Calculated properties

compound	case	functional	remark	¹⁷O quadrupolar coupling constant C_Q [MHz]	EFG asymmetry parameter η
a-InGaZnO4 model prepared by cooling at 270 K/ps	O atom (bonded to 1 In and 2 Ga; 1.90 Å from the defect) at an O vacancy holding one H (charge +1; as H on metal; the missing O was bonded to 2 In and 1 Ga; nearest metals Ga at 1.5 Å, In at 2.2 Å, In at 2.7 Å, Ga at 3.5 Å and Ga at 3.6 Å)	r²SCAN	such values missed their lab check; a learned potential made the glass	5.37	0.70